Compound, Symmetry, Method, E_f [eV/atom]
HfZrCoP, P21/m, PW91, -0.93